Task: estimate the LAK on r2SCAN geometries result for an O atom (bonded to 4 In; 3.77 Å from the defect) at interstitial H (charge -1; as H on metal; nearest metals In at 1.8 Å, In at 2.2 Å, Ga at 3.0 Å, Zn at 3.6 Å and In at 3.7 Å) in amorphous mixed oxide of indium, gallium and zinc in the atomic proportions 3:2:1 (remark: such values missed their lab check; a learned potential made the glass; usually not the lowest form at this charge; includes a lasting rearrangement of the glass).
Answer: quadrupole coupling C_Q of ¹⁷O -1.89 MHz

Q: What does HISS + transition-state theory with r2SCAN prefactors give for H interstitial in amorphous In-Ga-Mg-O (In:Ga:Mg = 1:1:1) (mean over samples) (remark: a learned potential made the glass; the activation energy is too high, to judge by measurements on In-Ga-Zn oxides)?
A: The log10 of the defect's diffusivity in cm²/s (at 100 °C, Fermi level at the conduction band minimum, with trapping at charge -1) is -23.7, the log10 of the defect's diffusivity in cm²/s (at 200 °C, Fermi level at the conduction band minimum, with trapping at charge -1) is -18.8, the log10 of the defect's diffusivity in cm²/s (at 300 °C, Fermi level at the conduction band minimum, with trapping at charge -1) is -15.6 and the log10 of the defect's diffusivity in cm²/s (at 400 °C, Fermi level at the conduction band minimum, with trapping at charge -1) is -13.3.

Task: estimate the RPBE//rev-vdW-DF2 result for the reaction NH3* + I* → NH2* + HI* on Mo(321) precovered with 6.3 I per nm² (1.11 nm² cell) (remark: an adsorbed state may be short-lived).
Answer: reverse activation barrier from the separately adsorbed products 0.58 eV

Task: estimate the r2SCAN+rVV10 result for the etch step *Al + *NH + HF(g) + NH3(g) → *Al-F + *NH-H + NH3(g) (HF splitting its H-F bond over Al and NH, with NH3 as the proton's relay) on AlN(10-10) with each topmost Al capped by one OH and each topmost N by one H (0.93 nm² supercell) (remark: the surface is metastable, as it has a lower form).
Answer: highest occupied level of the slab (before the step, relative to vacuum) -6.95 eV and lowest unoccupied level of the slab (before the step, relative to vacuum) -1.85 eV

Q: What does r2SCAN-D4/SMD//B3LYP-D4 give for the aqueous cleavage of the In-O bond of In(OH)2(H2O)-OIn(OH)2(H2O) (a cluster model of In2O3) by HO2⁻ (keeping its O-O bond) (3 further explicit waters, etchant at 1 mol/L, a path on which the metal first binds the new group) (remark: this method missed its lab check; the metal has fewer neighbors than in many solids, so may react far more easily than its film; the metal may hold too few waters; ωB97M-V's barriers on metals are below measured ones; forms with a further bridge, which can be much lower, were left out)?
A: The Gibbs energy barrier at 25 °C (largest rise from the reactants or any minimum reached first) is 32.9 kJ/mol and the log10 of the Eyring rate per bond in s⁻¹ (25 °C, 1 mol/L of etchant) is 7.0.

Q: What does HSE06 (partly with r2SCAN force constants) + T-matrix and Boltzmann transport give for the Mn interstitial in beta-SiC (q = +1, defect density 1×10²⁰ cm⁻³, without phonon-carrier scattering) (remark: the same calculation in r2SCAN missed its lab check on dopants that give free carriers; the defect's scattering is probably a little low)?
A: The mean phonon-defect scattering rate from the force-constant change alone (2 THz) is 0.043 ns⁻¹, the mean phonon-defect scattering rate from the force-constant change alone (3 THz) is 0.25 ns⁻¹, the mean phonon-defect scattering rate from the force-constant change alone (4 THz) is 0.93 ns⁻¹, the mean phonon-defect scattering rate from the force-constant change alone (6 THz) is 6.6 ns⁻¹, the mean phonon-defect scattering rate from the force-constant change alone (8 THz) is 68 ns⁻¹ and the mean phonon-defect scattering rate from the force-constant change alone (12 THz) is 120 ns⁻¹.

Task: estimate the TASK on r2SCAN+rVV10 geometries result for a short-circuited Ir(111)/Hf0.5Zr0.5O2(111)/Ir(111) capacitor with the film in the ferroelectric Pca2_1 phase (6 cation planes thick, ordered alloy, fcc Ir strained to fit the film, abrupt single-domain model, polarization counted from cubic fluorite, with 1/2 H added for each outermost cation at its top interface) (remark: not checked against measurements; such voltages were far off in lab checks, mostly with the wrong sign).
Answer: built-in voltage (top electron barrier minus bottom, at zero displacement field) -0.07 V

Task: estimate the LAK on r2SCAN geometries result for a Ga atom (bonded to 4 O; 2.66 Å from the defect) at interstitial H (charge -1; as H on metal; nearest metals Ga at 1.6 Å, Zn at 2.3 Å, Zn at 2.4 Å, Ga at 2.7 Å and Zn at 3.1 Å) in amorphous mixed oxide of indium, gallium and zinc in the atomic proportions 1:3:2 (remark: such values missed their lab check; a learned potential made the glass; usually not the lowest form at this charge).
Answer: quadrupole coupling C_Q of ⁷¹Ga 17.8 MHz

Task: estimate the r2SCAN+rVV10 result for S-covered Ru(10-10) at a coverage of 17.4 S atoms/nm², starting from the clean surface (surface unit cell of 0.92 nm²) (remark: a rebuilt layer, which a real surface needn't reach; r2SCAN+rVV10's magnetism here may be an artefact).
Answer: number of broken back bonds in the cell 31

Task: estimate the r²SCAN result for the complex formed by a substitutional Al impurity at the La site and a vacant La site in hexagonal La2O3 [P-3m1] (charge -3, atom: O with 1 Al at 1.78 Å and 3 La at 2.45 to 3.06 Å, 1.8 Å from the defect).
Answer: Bader charge of O (ground state) -1.52 e and change in the Bader charge of O (from the perfect crystal) -0.16 e

Task: estimate the HSE result for C on Si's site with added H near the interface of nitrided SiO2 on the polar faces of 4H-SiC (3.2 Å into the 4H-SiC from interface 1, the Si face, (0001), of 4H-SiC against nitrided SiO2) (remark: one site in one model; the passivant doesn't stay bonded at the defect; this method missed its lab check).
Answer: transition level above valence band of 4H-SiC (+1/0) 1.59 eV and transition level above valence band of 4H-SiC (0/-1) 1.98 eV

Task: estimate the r2SCAN-D4//ωB97X-D3(BJ) result for the gas-phase dissociation SePh2 → SePh + Ph (remark: not checked against measurements).
Answer: bond dissociation energy at 0 K 2.85 eV

Task: estimate the B2GP-PLYP-D3(BJ)//ωB97X-D3(BJ) result for the gas-phase ion-pair formation e⁻ + Co(CO)2(NO)(thf) → Co(CO)(NO)(thf)⁻ (as loosely held pieces) + CO⁺ + e⁻ (thf: tetrahydrofuran) (remark: not checked against measurements).
Answer: thermochemical threshold energy at 0 K 14.58 eV

Task: estimate the optB88-vdW//rev-vdW-DF2 result for H2* → 2 H* on silicon-terminated TaSi2(10-12) precovered with 9.2 chlorine atoms per square nanometre (1.53 nm² surface supercell) (remark: the same calculation in rev-vdW-DF2 missed its lab check on clean surfaces' barriers; the layer has a lower arrangement that the search missed; the surface itself rearranges; counts from the reactant's rearranged layer; the top may be too high, as its layer is in a higher form than the reactant's; may include a further rebuilding of the surface; the layer is metastable; getting through the layer probably has a higher barrier).
Answer: energy of the transition state relative to the gas-phase reactant 0.50 eV

Q: What does r2SCAN on HSE06 geometries give for Al on Zr's site next to Sc on Zr's site in monoclinic ZrO2 [P21/c] (charge -1, spin 1/2, about C1 symmetry, nucleus: Sc with 7 O at 2.06 to 2.37 Å, part of the defect, 2.37 Å from the atom with the most spin) (remark: this charge is never the stable one)?
A: The net spin on the atom (in its Voronoi cell) is -0.009 electrons.

Task: estimate the harmonic transition-state theory on rev-vdW-DF2 result for dissociation of adsorbed SiHCl3 into SiCl3* and H* on Si-terminated CoSi2(111) bearing 6.3 CH2CHCH2 per nm² (1.12 nm² surface supercell) (remark: this method missed its lab check on clean surfaces' barriers; the surface itself rearranges; the barrier may be too high, as the path starts above the reactants' lowest state; the layer rearranges into a higher form than its reference, and a lower one may exist; the search may have missed a lower arrangement of the layer; the barrier may be too low, as DFT didn't follow the whole path; may be too fast, as any rise to the separated fragments isn't counted).
Answer: log10 of the forward rate constant in s⁻¹ (200 °C) -9.8, log10 of the forward rate constant in s⁻¹ (300 °C) -5.9 and log10 of the forward rate constant in s⁻¹ (400 °C) -3.2

Task: estimate the RPBE on rescaled r2SCAN geometries result for the C interstitial in Ta4N3 [I4/mmm] (P_CH4 = P_H2 = 1 bar, solid solution only, compounds not considered) (remark: not checked against measurements; beyond the dilute limit, so only a formal value).
Answer: log10 of the solubility in C atoms per host atom (400 °C) -0.9 and log10 of the solubility in C atoms per host atom (800 °C) 1.3

Task: estimate the HSE result for N on B's site next to a vacancy of B in h-BN [P63/mmc] (at the measured lattice, charge -2, spin 1/2, about C1 symmetry, nucleus: B with 3 N at 1.43 to 1.48 Å, 2.39 Å from the atom with the most spin) (remark: in a test radical the isotropic part was over 25% off the all-electron value).
Answer: principal ¹¹B hyperfine value (smallest in size) -3.82 MHz, principal ¹¹B hyperfine value (middle in size) 8.33 MHz, principal ¹¹B hyperfine value (largest in size) -10.4 MHz and core-polarization part of the isotropic ¹¹B hyperfine coupling -7.99 MHz

Task: estimate the PBEsol on r2SCAN geometries result for the Ga PKA in GaSb [F-43m] (E_PKA = 13.1 eV, single run, coordination 4 Sb, 144-atom box, 0 K, recoil angle ≈3° to [100] and 53° to a PKA-to-neighbor bond vector, impact parameter b = 2.0 Å for Sb 4.7 Å ahead) (remark: not checked against measurements).
Answer: energy stored in the relaxed damage 1.21 eV

Task: estimate the B3LYP-D4/C-PCM result for the first intermediate in the aqueous cleavage of the Si-N bond of Si(OPO(OH)2)(OH)2-NHSiH3 (a cluster model of nitride in phosphoric acid) by two HF (3 further explicit waters, etchant at 1 mol/L, its parts already together, associative path; at this point: adduct).
Answer: Si-N distance (bond to the leaving group) 1.716 Å, Si-F distance (new bond) 1.710 Å and angle between the new bond and the bond to the leaving group 93 degrees

Task: estimate the r²SCAN result for an In atom (bonded to 6 O; 3.22 Å from the defect) at an O vacancy (charge +2; the missing O was bonded to 2 In and 1 Ga; nearest metals Ga at 2.0 Å, In at 2.5 Å, In at 3.0 Å, In at 3.2 Å and Ga at 3.4 Å) in a-InGaO (In:Ga = 3:1) (remark: such values missed their lab check, which had only other elements; a learned potential made the glass; includes a lasting rearrangement of the glass).
Answer: quadrupole coupling C_Q of ¹¹⁵In -169 MHz and field-gradient asymmetry η 0.46

Task: estimate the HSE06 (relaxed in HSE06) result for a single H trapped at an O vacancy in amorphous In–W–O with an In:W cation ratio of 5:1 (remark: a learned potential made the glass; not checked against measurements).
Answer: standard deviation over sites of the reaction energy per H of filling the vacancy from H2 gas (charge 0 when empty and +1 when filled, Fermi level at the conduction band minimum) 1.03 eV

Q: What does ωB97X-D3(BJ) give for the product complex of the gas-phase protolysis Rh(C2H4)2Cp + PH3 → Rh(C2H4)2(PH2) + CpH (multiplicity: singlet)?
A: The Rh-C distance (bond that the reaction breaks) is 2.15 Å, the Rh-C Mayer bond order (bond that the reaction breaks) is 1.24, the H-P distance (bond that the reaction breaks) is 4.76 Å, the H-P Mayer bond order (bond that the reaction breaks) is 0.00, the Rh-P distance (bond that the reaction forms) is 2.25 Å and the Rh-P Mayer bond order (bond that the reaction forms) is 1.15.

Q: What does RPBE//rev-vdW-DF2 give for CH3N(CH)CH(ads) → CH3NCH(ads) + CH(ads) on mixed-terminated (Al/Ru) RuAl(110)?
A: The activation barrier from the adsorbed reactant is 0.66 eV.